Computed values

bare bixbyite Y2O3(111), recoil ejection of O from the surface, kick along the outward normal to the O atom, which has 4 O-Y bonds to the surface and lies 1.36 Å below the highest atom, 1.94 nm² cell at 0 K | DFT (r2SCAN) | mean length of its O-Y bonds to the surface before the kick 2.34 Å | net atomic charge from Bader analysis of the O atom about to be kicked -1.49 e | mean Bader charge on the bonded Y neighbors before the kick 2.17 e